Compound, Symmetry, System, Functional, D(E) averaged from about 0.4 eV below to about 0.4 eV above EF [states/eV per atom]
Ru7B3, P6_3mc, "substitutional P on the B site (PB), with 8.33% phosphorus", HSE06 hybrid DFT, 0.636